Simulation summary

crystal	space group	method	result
Ga2TeSeS	#9	r2SCAN+rVV10	mean Bader charge (Ga) 1.01 e; mean Bader charge (Te) -0.40 e; mean Bader charge (Se) -0.71 e; mean Bader charge (S) -0.90 e
SrCo2Ga2B	P4/mmm	DFT (r2SCAN)	resistivity times mean free path along worst axis 80.7 ×10⁻¹⁶ Ω m²